Computed values

An In atom (bonded to 5 O; to 6 O without the defect; 3.43 Å from the defect) (the higher in coupling of 2 such) at interstitial H (charge -1; as a hydroxyl; nearest metals Zn at 2.4 Å, Zn at 2.4 Å, Zn at 2.4 Å, Zn at 2.9 Å and Zn at 3.0 Å) in amorphous InGaZnO₄ was studied in r2SCAN meta-GGA (remark: such values missed their lab check, which had only other elements; a learned potential made the glass; metals trap two of the electrons, and in HSE06 such forms are almost never as stable as charge +1; includes a lasting rearrangement of the glass), where its C_Q(¹¹⁵In) equals 272 MHz and its asymmetry parameter η of the electric field gradient tensor equals 0.27.